First-principles data

We ran hybrid DFT (HSE06) on Li on Mg's site next to a vacancy of Mg in MgO (Fm-3m) (in its lowest form at each charge) (remark: not checked against measurements) and found that its acceptor ionization energy (0/-) is 1.25 eV, its pressure coefficient of ε(0/-1) − E_V is -13 meV/GPa and its shift per unit pressure of the (0/-1) trap depth measured from the conduction band edge, E_C − E_T is 78 meV/GPa.
When Mg on Si's site next to a vacancy of C in 4H-SiC (P63mc) (on the hexagonal site of Si and the quasi-cubic site of C, net spin 1 μB at charge +1 and 0 μB at charge 0) is calculated with DFT (r2SCAN) (remark: this method missed its lab check), the donor level (+/0) above E_v is 0.08 eV and the donor ionization energy (+/0) is 2.53 eV.
We ran DFT (r2SCAN) on an extra La atom in hydrogenated amorphous carbon (a-C:H) with 36% H (mean over cells' lowest sites) (remark: not checked against measurements; the glass is a bond-switching model) and found that its donor level (+/0) above E_v is 1.00 eV.
We ran G0W0@r2SCAN + r2SCAN relaxation energies on Re on Hf's site in monoclinic HfO2 (P21/c) (remark: spin-orbit coupling matters here, and is left out; less sure for a partly filled d or f shell; the host's gap may be too narrow; not converged with the cell's size; not checked against measurements) and found that its triple donor level (3+/2+) above E_v is 1.23 eV.